DFT results

CoGeNiSi [Pmn21] / HSE03+SOC / calculated VBM–CBM gap: 0.00 eV
Co6Cr3Ga2In [Immm] / SevenNet-0 (machine-learned potential) / mean atomic volume: 12.3 Å^3/atom
PtRh2Ru3 [P3m1] / PBEsol / ρλ figure of merit for basal-plane transport: 3.994 10⁻¹⁶ Ω m² / out-of-plane (c-axis) ρλ product: 9.007 10⁻¹⁶ Ω m² / isotropic Poisson ratio (VRH): 0.265 / polycrystalline P-wave velocity: 6.218 km s⁻¹ / transverse acoustic velocity vT in polycrystalline form: 3.514 km s⁻¹ / Debye characteristic temperature from elastic data: 486.5 K
L12 HfPt3 / r2SCAN / calculated VBM–CBM gap: 0.00 eV
Cd5Hg3S8 [P3m1], -3% biaxial strain in the (0001) plane / PBEsol (remark: without LO-TO splitting) / top zone-centre optical mode: 308 cm-1
C2Co4Ru2ScZr [I4/mmm] / PBEsol+SOC / magnetization M: 0.09 μB per atom
MnAl [Pm-3m], +1.6% biaxial strain in the (110) plane / r2SCAN / mean atomic volume: 14.4 Å^3/atom
Hf2V3Mn [R-3m] / AM05 / near-Fermi-level density of states (DOS, window half-width ≈ 0.2 eV): 1.229 states/eV per atom
Ta2Nb2W4B3C [Cm] / r2SCAN / mean bond length at the C site for 6-fold coordination: 2.162 Å / mean bond length at the B site for 6-fold coordination: 2.202 Å
PtV8 [I4/mmm] / PBEsol / elastic stiffness coefficient c33: 297.2 GPa / elastic stiffness coefficient c44: 59.77 GPa / isotropic Poisson ratio (VRH): 0.352 / polycrystalline P-wave velocity: 6.042 km s⁻¹ / transverse acoustic velocity vT in polycrystalline form: 2.885 km s⁻¹ / Debye characteristic temperature from elastic data: 409.8 K
BaLi2O4Zr [I-42m] / PBEsol (remark: without LO-TO splitting) / top zone-centre optical mode: 665 cm-1
OsTa2 [P-3m1] / SevenNet-l3i5 (machine-learned potential) / elastic stiffness coefficient c44: 38.30 GPa / isotropic Poisson ratio (VRH): 0.414 / polycrystalline P-wave velocity: 4.181 km s⁻¹ / transverse acoustic velocity vT in polycrystalline form: 1.605 km s⁻¹ / Debye characteristic temperature from elastic data: 211.2 K
BaSe4Sn2Sr [P2/m] / evGW0@r2SCAN / calculated Eg^dir: 1.642 eV
tetragonal CaO4W, -2% uniaxial strain parallel to [001] / r2SCAN+D3(BJ) / orientationally averaged electronic relative permittivity εr,∞: 3.641 / static refractive index n(0) averaged over directions: 1.908 / birefringence (ne − no): 0.008 [lab value: unstrained CaO4W (I41/a): electronic permittivity = 3.5 (single crystal, along c), refractive index = 1.92 (at 430 nm); unstrained CaO4W (scheelite, I41/a): size of the birefringence = 0.016 (at 589 nm, natural)]
GaO [Immm] / evGW0@r2SCAN / calculated VBM–CBM gap: 3.75 eV
AgBZn2 [R3m] / PBEsol / E_f: 0.47 eV per atom
In2PbSn [I-4m2], +2% uniaxial strain parallel to [010] / SOGGA (remark: doubtful) / average Fermi velocity: 9.885 10⁵ m/s / strain energy: 0.819 meV per atom
GeNi6Si2 [P-6] / SevenNet-l3i5 (machine-learned potential) (remark: doubtful: it relaxed to a cell whose proportions differ from the given one's by over 8%) / polycrystalline shear modulus in the Voigt-Reuss-Hill approximation: 41.47 GPa / VRH Young's modulus: 114.9 GPa / elastic stiffness coefficient c11: 255.4 GPa / elastic stiffness coefficient c12: 144.8 GPa / elastic stiffness coefficient c13: 163.5 GPa / elastic stiffness coefficient c33: 157.3 GPa
Cu3Au-type Ir3Nb, +2.25% equibiaxial strain in (001) / AM05 / near-Fermi-level density of states (DOS, window half-width ≈ 0.2 eV): 0.435 states/eV per atom / average Fermi velocity: 5.728 10⁵ m/s / strain energy: 26.49 meV per atom / ⟨σ∥⟩ (tension positive): 12.52 GPa
GeSi4 [Imm2] / PBEsol (remark: without LO-TO splitting) / top zone-centre optical mode: 496 cm-1
Cu2B2STe3 [C2] / optPBE-vdW / Debye characteristic temperature from elastic data: 318.5 K
GaKS4Sn [I-4], under biaxial strain of +1.5% in the (001) plane, other dimensions fixed / TM / strain energy: 1.721 meV per atom / ⟨σ∥⟩ (tension positive): 0.826 GPa
PdSe8SrV2 [P-3] / LDA+U / polycrystalline shear modulus in the Voigt-Reuss-Hill approximation: 15.32 GPa / VRH Young's modulus: 41.56 GPa / elastic stiffness coefficient c11: 65.10 GPa / elastic stiffness coefficient c12: 39.50 GPa / elastic stiffness coefficient c13: 39.43 GPa
Sr2Mn2OTe2F2 [I4/mmm] / r2SCAN / E_f: -2.41 eV per atom